First-principles data

[HSE06-D3(BJ)//r2SCAN+rVV10] Si(111) whose top-layer Si atoms each carry one H, etch step (*Si)3SiH + HF(g) → (*Si)2SiHF + *SiH (HF breaking the Si-Si back bond), 1.15 nm² cell (remark: not checked against measurements): energy of adsorption before the reaction step (negative if bound) = -0.13 eV, ΔE_rxn (separated reactants → product) = -0.13 eV